First-principles data

When a (010)-oriented film of intermetallic ScHfAu4 (~9 Å thick ({100} of the parent tetragonal lattice), outermost Au replaced by Hg) is calculated with GAM, the workfunction is 3.86 eV.
We ran PBEsol+DMFT on a freestanding sheet of lead manganese iodide (PbMn2I6) (C2/m) (1-layer slab) and found that its largest long-lived d-shell local moment in the paramagnetic state is 4.881 Bohr magnetons and its largest unscreened (instantaneous) d-shell local moment is 4.892 Bohr magnetons.
We ran AM05 on In5Sn2Bi4 (P2/m) and found that its DOS within ~0.4 eV of E_F is 0.501 states/eV per atom.
We ran HSE06 on Pt3Cu4Pb (P-1) and found that its calculated electronic band gap is 0.00 eV.